Calculated properties

According to GGA-PBEsol, Al2 As1 Sb1 [R3m, No. 160] has a calculated Eg^dir of 0.443 eV.
At the HSE level, beta-YPS [C2/m, No. 12] shows a calculated Eg^dir of 6.595 eV.